- Bi2Nb8O7 (I4/mmm, tetragonal): DFT-r2SCAN density ρ 7.66 g/cc, energy relative to the most stable decomposition products 70 meV per atom, atomisation energy per atom 6.23 eV per atom, Fermi-level density of states 0.38 per eV per atom
- NbAl5 (R32, rhombohedral): DFT-PBEsol density ρ 3.93 g/cc, energy relative to the most stable decomposition products 47 meV per atom, Fermi-level density of states 0.22 per eV per atom
- ditantalum boride (Fddd, orthorhombic): DFT-r2SCAN density ρ 15.18 g/cc, energy relative to the most stable decomposition products 37 meV per atom, atomisation energy per atom 7.95 eV per atom, Fermi-level density of states 0.31 per eV per atom; vs experimental value: Ta2B (C16, tetragonal, I4/mcm): density 15.18 g/cm³ (calculated from the unit cell)
- LiMo3N4 (R3m, rhombohedral): DFT-r2SCAN density ρ 7.46 g/cc, energy relative to the most stable decomposition products 57 meV per atom, atomisation energy per atom 5.37 eV per atom, Fermi-level density of states 0.36 per eV per atom
- Ba2Nb2O5 (P4/mmm, tetragonal): DFT-r2SCAN density ρ 6.58 g/cc, energy relative to the most stable decomposition products 159 meV per atom, atomisation energy per atom 6.21 eV per atom, Fermi-level density of states 0.31 per eV per atom
- MgAl2GeN4 (I-42m, tetragonal): DFT-r2SCAN density ρ 3.89 g/cc, energy relative to the most stable decomposition products 38 meV per atom, atomisation energy per atom 5.14 eV per atom
- Ba2La2HgZnTl2 (P-4m2, tetragonal): DFT-r2SCAN density ρ 7.68 g/cc, atomisation energy per atom 2.67 eV per atom, Fermi-level density of states 0.477 per eV per atom
- ZnGa2SnP4 (I-42m, tetragonal): DFT-r2SCAN density ρ 4.34 g/cc, energy relative to the most stable decomposition products 7 meV per atom, atomisation energy per atom 3.39 eV per atom
- CoNi6Pd (Fm-3m, cubic): DFT-r2SCAN density ρ 9.52 g/cc, energy relative to the most stable decomposition products 43 meV per atom, atomisation energy per atom 4.54 eV per atom, Fermi-level density of states 0.92 per eV per atom
- Rh3InBi2 (P-6m2, hexagonal): rev-vdW-DF2 density ρ 11.21 g/cc, energy relative to the most stable decomposition products 90 meV per atom, Fermi-level density of states 0.53 per eV per atom
- Ag5Br2Cl4 (R-3m, rhombohedral): rev-vdW-DF2 density ρ 5.12 g/cc, energy relative to the most stable decomposition products 32 meV per atom, Fermi-level density of states 0.88 per eV per atom
- AgRh2Ir3Sb4Te2Se6 (P-1): r²SCAN+rVV10 density ρ 9.33 g/cc, energy relative to the most stable decomposition products 37 meV per atom, atomisation energy per atom 4.34 eV per atom, Fermi-level density of states 0.02 per eV per atom
- K4NaCaNi6O12 (P1): r²SCAN+U density ρ 3.71 g/cc
- Mg2TiB6 (Pbam, orthorhombic): DFT-r2SCAN density ρ 3.08 g/cc, energy relative to the most stable decomposition products 199 meV per atom, atomisation energy per atom 5.32 eV per atom, Fermi-level density of states 0.25 per eV per atom
- Ba5Sb3 (P63/mcm, hexagonal): r²SCAN+rVV10 density ρ 5.14 g/cc, energy relative to the most stable decomposition products -38 meV per atom, atomisation energy per atom 3.69 eV per atom; vs experimental value: density 5.25 g/cm³ (Mn5Si3 type, X-ray diffraction)
- Mn3Fe4Co8Ga (P4/mmm, tetragonal): DFT-r2SCAN density ρ 8.38 g/cc, energy relative to the most stable decomposition products 11 meV per atom, atomisation energy per atom 4.53 eV per atom, Fermi-level density of states 0.33 per eV per atom